Calculated properties

C outdiffusion at Rh(211) (stepped surface), 1.4 C atoms/nm², from its most stable site up to 2.15 Å deep to that on the surface
functional: RPBE + harmonic transition-state theory on rescaled rev-vdW-DF2 geometries and vibrations
remark: the same calculation in rev-vdW-DF2 missed its lab check
common logarithm of the first-order rate constant (s⁻¹) at 200 °C: 5.1
common logarithm of the first-order rate constant (s⁻¹) at 300 °C: 6.4
common logarithm of the first-order rate constant (s⁻¹) at 400 °C: 7.4

S out-diffusion at the (100) face of ferromagnetic nickel, 1.8 S atoms/nm², from its most stable site 2.15 to 4.3 Å deep to that on the surface
functional: RPBE + harmonic transition-state theory on rescaled rev-vdW-DF2 geometries and vibrations
remark: not checked against measurements; a host atom moved far off its site; rough, as the saddle is mainly a motion of other atoms; the saddle leads to a state with a displaced host atom; almost no barrier, so only a formal rate
common logarithm of the first-order rate constant (s⁻¹) at 200 °C: 12.8
common logarithm of the first-order rate constant (s⁻¹) at 300 °C: 12.8
common logarithm of the first-order rate constant (s⁻¹) at 400 °C: 12.9

inward diffusion of C at the Ru(10-11) surface, 1.5 C atoms/nm², from its most stable site on the surface to that up to 2.15 Å deep
functional: r2SCAN+rVV10 + harmonic transition-state theory on rescaled rev-vdW-DF2 geometries and vibrations
remark: the same calculation in rev-vdW-DF2 missed its lab check
common logarithm of the first-order rate constant (s⁻¹) at 200 °C: -5.7
common logarithm of the first-order rate constant (s⁻¹) at 300 °C: -2.3
common logarithm of the first-order rate constant (s⁻¹) at 400 °C: 0.0